ordered Zr0.5Ti0.5Ta2Si6 (P2) by r²SCAN => mean distance d_avg of the 10 nearest atoms from the Ta site 2.712 Å
TaW2MoSi8 (P2/m) by r²SCAN => mean distance d_avg of the 10 nearest atoms from the Ta site 2.636 Å
TaPt7Si8 (Pm) by r²SCAN => mean distance d_avg of the 10 nearest atoms from the Ta site 2.722 Å